Calculations on BaSrMgAs2 (Cmc21) with r²SCAN+rVV10 yield a highest phonon frequency ω_max of 287 cm^-1, a highest zone-centre LO frequency of 287 cm^-1, a mean phonon frequency of 137 cm^-1, a first-moment Debye temperature of 262 K, a largest gap in the vibrational density of states (VDOS) of 24 cm^-1 and a zero-point energy (ZPE) of 25.4 meV/atom.

Calculations on Cu2SrGeS4 (C2) (at 300 K) with r2SCAN yield a third-order force as a percentage of the second-order force for classical thermal displacements of 21, a percent of heat-carrying phonon scattering due to four-phonon processes of 25 and a 100 × κ_C/(κ_P + κ_C) of 17.

Calculations on Al2SrAs2O7 (R32) with r2SCAN yield a Frohlich constant for electrons of 4.37, an E_b (electron polaron) of 243 meV, an α_h of 10.5 and an average ħω_LO of 53 meV.

With r2SCAN, we obtain for OsSc6Te2 (P-62m) a density of states at the Fermi level with spin-orbit coupling of 0.84 per eV per atom.